With GGA-PBEsol, we obtain for NbMoO5 in Amm2, no. 38 (+2.4% biaxial strain in the (001) plane) a V/N of 13.7 Å³ per atom.
With Stillinger-Weber (force field), we obtain for 10H-ZnS in P63mc, no. 186 (-3% uniaxial strain along [11-20]) an energy relative to the unstrained structure of 4.837 meV/atom and a uniaxial normal stress (compression negative) of -3.077 GPa.
With LDA, we obtain for Mn2CoCuSb2 in R3m a near-Fermi-level density of states (DOS, window half-width ≈ 0.2 eV) of 0.290 states/eV per atom, a spin polarisation in the vicinity of the Fermi level of 96.43 % and a largest atomic spin magnetic moment of 3.574 μB.
Calculations on Sn2ZnO3 in C2/m, no. 12 (+1% biaxial strain in the (001) plane) with r²SCAN yield an energy relative to the unstrained structure of 1.396 meV/atom and an average in-plane stress (tensile positive) of 1.586 GPa.
Calculations on Sr3Ru2SnO9 in Cmmm (-1.5% biaxial strain in the (001) plane) with GGA-PBE yield a lattice parameter a of 5.605 Å, a b-axis lattice constant of 16.79 Å, a lattice constant c of 4.052 Å, a ρ_calc of 6.338 g cm⁻³, an average nearest-neighbor distance of 2.138 Å and a minimum first-shell distance around Sn of 2.021 Å.
Calculations on TiGeO4 in Cmmm, no. 65 (-0.8% biaxial strain in the (001) plane) with GGA-PBE (remark: doubtful) yield an εs of 103.1.
Calculations on a sheet of SnSeTe with r²SCAN (remark: doubtful) yield an ionization potential of 5.70 eV.
With LDA, we obtain for alpha-BeCl2 in Ibam, no. 72 (+4.5% uniaxial strain along [001]) a conduction-band effective mass of 0.37 m₀.
With PBE+D3(BJ), we obtain for HgZnS2 in P3m1, no. 156 (-0.5% biaxial strain in the (10-10) plane) a lowest optical-branch frequency at the BZ center (negative for an imaginary mode) of 27.38 1/cm.
Calculations on Zn6SnO8 in Fm-3m, no. 225 with SevenNet-l3i5 (machine-learned potential) yield a G_VRH of 48.97 GPa, a VRH Young's modulus of 131.5 GPa, a c11 of 181.1 GPa, a c12 of 117.7 GPa, a c44 of 65.53 GPa and an isotropic Poisson ratio (VRH) of 0.342.
Calculations on In2NP in P3m1, no. 156 with GGA-PBEsol yield a lowest optical-branch frequency at the BZ center (negative for an imaginary mode) of 57.64 1/cm.
Calculations on AlW2 in Fmmm, no. 69 with r²SCAN (remark: without LO-TO splitting) yield a highest-frequency Γ mode without LO–TO splitting of 362 1/cm.
Calculations on perite PbBiO2Cl (-3% biaxial strain in the (100) plane) with GGA-PBEsol yield an energy relative to the unstrained structure of 15.12 meV/atom and an average in-plane stress (tensile positive) of -4.236 GPa.
Calculations on an atomically thin sheet of NbS2 (-1.5% biaxial strain in its plane) with GFN1-xTB (tight binding) yield a near-Fermi-level density of states (DOS, window half-width ≈ 0.2 eV) of 1.105 states/eV per atom, an energy relative to the unstrained structure of 1.848 meV/atom and a mean in-plane 2D stress (positive = tensile) of -0.825 N/m.
With PET-MAD-S 1.6 (machine-learned potential), we obtain for Sn2GeSi in P-4m2, no. 115 a lowest optical-branch frequency at the BZ center (negative for an imaginary mode) of 54.94 1/cm.
With SevenNet-0+D3(BJ) (machine-learned potential), we obtain for Li3Cl2F in I4/mmm, no. 139 a c44 of 26.02 GPa, an isotropic Poisson ratio (VRH) of 0.210, a longitudinal wave velocity of the polycrystalline aggregate of 5.466 km/s, an aggregate shear-wave velocity VS of 3.312 km/s and a Debye temperature from elastic constants of 453.5 K.